| crystal | case | method | remark | result |
|---|---|---|---|---|
| O-deficient site (V_O) with added N close to the a-HfO2/a-InGa3Zn2O8 interface | 0.7 Å into the amorphous InGa3Zn2O8 from interface 1 | HISS | one site in one model; a nearby site is lower; a lower state of another sort isn't counted; a lower structure may be missing; includes a wider rearrangement of the stack; not checked against measurements | E_b(N) at constant q = +2 (vs. free N atom, E_b > 0 means bound) 3.05 eV; binding energy E_b referenced to an isolated N atom, positive for a bound state, for the Fermi level at the valence band maximum of amorphous InGa3Zn2O8 8.55 eV; N binding energy with E_F at midgap of a-InGa3Zn2O8 (free-atom reference, positive = bound) 4.74 eV |
| O-deficient site (V_O) with added N close to the a-Al2O3/a-InGa3Zn2O8 interface | 0.8 Å into the amorphous InGa3Zn2O8 from interface 2 | hybrid DFT (HSE06) | one site in one model; a lower structure may be missing; a lower electronic state wasn't relaxed; includes a wider rearrangement of the stack; not checked against measurements | N binding energy with E_F at midgap of a-InGa3Zn2O8 (free-atom reference, positive = bound) 1.43 eV |
| O-deficient site (V_O) with added N close to the a-Al2O3/a-InGaZnO4 interface | 2.0 Å into the amorphous Al2O3 from interface 2 | HISS | one site in one model; a lower structure may be missing; its depth differs with its charge; not checked against measurements | E_b(N) at constant q = +2 (vs. free N atom, E_b > 0 means bound) 0.87 eV; binding energy E_b referenced to an isolated N atom, positive for a bound state, for the Fermi level at the valence band maximum of amorphous InGaZnO4 1.89 eV; N binding energy with E_F at midgap of a-InGaZnO4 (free-atom reference, positive = bound) 0.87 eV |
| an O vacancy with added N near the interface of amorphous SiO2 on amorphous InGaZnO4 (model 2) | 5.7 Å into the amorphous SiO2 from interface 1 | hybrid DFT (HSE06) | one site in one model; not checked against measurements | E_b(N) at constant q = +1 (vs. free N atom, E_b > 0 means bound) 4.41 eV; E_b(N) at constant q = 0 (vs. free N atom, E_b > 0 means bound) 4.53 eV; binding energy E_b referenced to an isolated N atom, positive for a bound state, for the Fermi level at the valence band maximum of amorphous InGaZnO4 1.49 eV; N binding energy with E_F at midgap of a-InGaZnO4 (free-atom reference, positive = bound) 3.86 eV; dissociation energy for release of a free N atom, E_F = E_CBM of a-InGaZnO4 4.66 eV |
| O-deficient site (V_O) with added N close to the a-HfO2/a-In2O3 interface | 0.0 Å into the amorphous HfO2 from interface 1 | HISS | one site in one model; a lower structure may be missing; includes a wider rearrangement of the stack; not checked against measurements | E_b(N) at constant q = +2 (vs. free N atom, E_b > 0 means bound) 2.25 eV; binding energy E_b referenced to an isolated N atom, positive for a bound state, for the Fermi level at the valence band maximum of amorphous In2O3 6.51 eV; N binding energy with E_F at midgap of a-In2O3 (free-atom reference, positive = bound) 3.55 eV |
| O vacancy with added N near the interface of SiO2 on Si3N4 | 0.2 Å into the amorphous Si3N4 from interface 1 | hybrid DFT (HSE06) | one site in one model; the carrier is trapped on other atoms nearby; not checked against measurements | E_b(N) at constant q = -1 (vs. free N atom, E_b > 0 means bound) 7.20 eV; dissociation energy for release of a free N atom, E_F = E_CBM of a-Si3N4 7.20 eV |
| O-deficient site (V_O) with added N close to the a-HfO2/a-InGaZn4O7 interface | 6.7 Å into the amorphous InGaZn4O7 from interface 1 | hybrid DFT (HSE06) | one site in one model; includes a wider rearrangement of the stack; not checked against measurements | E_b(N) at constant q = +1 (vs. free N atom, E_b > 0 means bound) 3.97 eV |
| O-deficient site (V_O) with added N close to the a-Al2O3/a-InGaZn4O7 interface | 0.2 Å into the amorphous Al2O3 from interface 1 | DFT (r2SCAN) | one site in one model; not checked against measurements | E_b(N) at constant q = 0 (vs. free N atom, E_b > 0 means bound) 5.00 eV |
| an O vacancy with added N near the interface of amorphous HfO2 on amorphous In3GaZn2O8 | 0.5 Å into the amorphous In3GaZn2O8 from interface 2 | HISS | one site in one model; the defect moves or rebonds away from this site; a lower structure may be missing; includes a wider rearrangement of the stack; not checked against measurements | E_b(N) at constant q = +2 (vs. free N atom, E_b > 0 means bound) 1.51 eV; binding energy E_b referenced to an isolated N atom, positive for a bound state, for the Fermi level at the valence band maximum of amorphous In3GaZn2O8 2.98 eV; N binding energy with E_F at midgap of a-In3GaZn2O8 (free-atom reference, positive = bound) 1.51 eV; dissociation energy for release of a free N atom, E_F = E_CBM of a-In3GaZn2O8 3.80 eV |
| V_O + N near the interface of a-Al2O3 on bixbyite In2O3(001) | 0.0 Å into the bixbyite In2O3 from interface 1 | HISS | one site in one model; not checked against measurements | E_b(N) at constant q = 0 (vs. free N atom, E_b > 0 means bound) 4.36 eV; binding energy with respect to free atomic nitrogen for a Fermi level at the conduction-band edge of bixbyite-type In2O3 (positive means favourable) 5.06 eV |
| O-deficient site (V_O) with added N close to the a-Al2O3/a-In3GaZn2O8 interface | 0.4 Å into the amorphous In3GaZn2O8 from interface 1 | HISS | one site in one model; not checked against measurements | E_b(N) at constant q = +1 (vs. free N atom, E_b > 0 means bound) 2.98 eV; E_b(N) at constant q = 0 (vs. free N atom, E_b > 0 means bound) 3.83 eV |
| an O vacancy with added N near the interface of amorphous Al2O3 on amorphous SiO2 | 0.6 Å into the amorphous Al2O3 from interface 1 | DFT (r2SCAN) | one site in one model; not checked against measurements | E_b(N) at constant q = 0 (vs. free N atom, E_b > 0 means bound) 4.90 eV; N binding energy with E_F at midgap of a-Al2O3 (free-atom reference, positive = bound) 4.90 eV |